Computed values

With DFT-PBEsol, we obtain for zirconium oxide (Pca2$_{1}$, orthorhombic) (polar orthorhombic cell, lattice parameters b < c < a, shear along [010] on (001), other stresses fully relaxed) a τ$_{true}$(γ = 9.6%) of 7.09 GPa, a τ$_{true}$(γ = 10.1%) of 7.04 GPa and a τ$_{true}$(γ = 10.5%) of 0.82 GPa.

Calculations on a Ga atom (bonded to 5 O; 3.76 Å from the defect) at an O vacancy with one H 3.6 Å away (charge -1; as H on metal; the missing O was bonded to 1 In and 2 Ga; the metals nearest to the vacant site are In at 1.5 Å, Ga at 1.7 Å, In at 2.5 Å, Ga at 3.0 Å and Ga at 3.3 Å) in amorphous In-Ga oxide (In:Ga = 1:2) with LAK on r2SCAN geometries (remark: such values missed their lab check; a learned potential made the glass; metals trap two of the electrons, and in HSE06 such forms are almost never as stable as charge +1; the sign means little, as η is near 1) yield a C_Q(⁷¹Ga) of -12.2 MHz.